Within HSE06 on r2SCAN geometries, an O atom (bonded to 3 In; 2.21 Å from the defect) at interstitial H (charge +1; as a hydroxyl; nearest metals Zn at 2.4 Å, In at 2.6 Å, In at 2.7 Å, In at 2.8 Å and In at 2.8 Å) in amorphous InGaZnO4 (cooled at 3 K/ps) (remark: such values missed their lab check; a learned potential made the glass) is found to have a quadrupole coupling C_Q of ¹⁷O of 4.49 MHz.